Simulation summary

YScGa2O6 (space group R3)
functional: GGA-PBE
mean electron mass: 0.40 electron masses